{"formula": "BiLiSSe", "sg": "R3m", "xc": "r²SCAN", "computed smallest direct gap [eV]": 1.604}
{"formula": "AlYO3", "sg": "R-3", "xc": "r2SCAN+D3(BJ)-ATM", "hole mass (harmonic mean over directions) [m_e]": 1.692}
{"formula": "Al2PAs", "sg": "P-4m2", "xc": "HSE06", "computed smallest direct gap [eV]": 2.150}
{"formula": "Zr3NbGa2N2", "sg": "P3m1", "case": "on the lattice of Ti3NbGa2N2", "xc": "SevenNet-0 (machine-learned potential)", "lowest optical phonon at the zone centre (negative if imaginary) [cm⁻¹]": 69.64}
{"formula": "NbAuF6", "sg": "Fm-3m", "xc": "PBE0", "computed smallest direct gap [eV]": 5.008}
{"formula": "CuNb", "sg": "P4/mmm", "xc": "MS2", "density of states within about 0.2 eV of the Fermi level [states/eV per atom]": 0.837, "mean Fermi velocity [10⁵ m/s]": 5.297}
{"formula": "RuHfK2O6", "sg": "Fm-3m", "xc": "r²SCAN", "volume [Å³ per atom]": 12.7}
{"formula": "Ge2Si", "sg": "Imma", "xc": "HSE06", "volume [Å³ per atom]": 21.9}
{"formula": "WCo3Al2", "sg": "P4/mmm", "case": "+1.5% biaxial strain in the (001) plane", "xc": "HSE06", "volume [Å³ per atom]": 11.8}
{"formula": "ScGaAl2N4", "sg": "P-42m", "case": "-1.5% uniaxial strain along [001]", "xc": "r²SCAN", "lattice constant a [Å]": 4.541, "lattice constant c [Å]": 4.503, "density [g/cm³]": 4.018, "mean distance to the nearest neighbour [Å]": 1.936, "shortest distance from Ga to its first shell of neighbours [Å]": 1.975, "longest distance from Ga to its first shell of neighbours [Å]": 1.975}
{"formula": "Mg3AlGaO6", "sg": "R3m", "xc": "LDA", "formation energy [eV per atom]": -2.85}
{"formula": "AgPt2Pd2Eu", "sg": "Imm2", "xc": "r²SCAN", "bulk modulus [GPa]": 141}
{"formula": "antifluorite Li2O", "case": "(110) biaxial strain, ε = -1.5%", "xc": "WC", "computed smallest direct gap [eV]": 5.256}
{"formula": "IrAlLi2O4", "sg": "P2/m", "case": "(100) biaxial strain, ε = +2%", "xc": "r²SCAN", "longest distance from O to its first shell of neighbours [Å]": 2.330, "strain normal to the (100) plane [%]": -1.052}
{"formula": "Fe5SiAs", "sg": "P4/mmm", "case": "(001) biaxial strain, ε = -1%", "xc": "PBEsol", "density of states within about 0.2 eV of the Fermi level [states/eV per atom]": 1.097, "spin polarisation near the Fermi level [%]": -68.81, "largest spin moment on one atom [μB]": 2.224, "energy relative to the unstrained cell [meV/atom]": 0.624, "mean in-plane stress, positive in tension [GPa]": -0.625}
{"formula": "AuRhNb6", "sg": "Pm-3", "xc": "LDA", "remark": "doubtful: it includes the strain energy of another functional's geometry", "formation energy [eV per atom]": -0.18}
{"formula": "Hg2CuBS4", "sg": "I-4", "case": "+1.5% [100] uniaxial strain, lateral dimensions fixed", "xc": "PET-OMat-S (machine-learned potential)", "energy relative to the unstrained cell [meV/atom]": 1.335, "uniaxial stress, positive in tension [GPa]": 1.421}
{"formula": "Al4As3Sb", "sg": "R3m", "xc": "PBEsol", "transverse speed of sound in a polycrystal [km/s]": 3.050, "elastic Debye temperature [K]": 348.7}
{"formula": "MgY2SnO6", "sg": "R-3", "xc": "OFR2", "mean electron effective mass [electron masses]": 0.44}
{"formula": "AlGa5P2Sb4", "sg": "P3m1", "xc": "PET-OMAD-S (machine-learned potential)", "bulk modulus [GPa]": 56}
{"formula": "Pd4Ba4TeSe3", "sg": "Imm2", "xc": "SevenNet-0 (machine-learned potential)", "volume [Å³ per atom]": 27.7}
{"formula": "HgMn5S2Te4", "sg": "P3m1", "xc": "HSE06", "remark": "not the ground state", "largest spin moment on one atom [μB]": 4.687}
{"formula": "HgCd5S5Se", "sg": "P3m1", "xc": "r²SCAN", "mean electron effective mass [electron masses]": 0.11}
{"formula": "Al4P3Sb", "sg": "P3m1", "case": "constrained to the Ga4P3Sb lattice", "xc": "PBE0-1/3", "computed band gap [eV]": 1.98}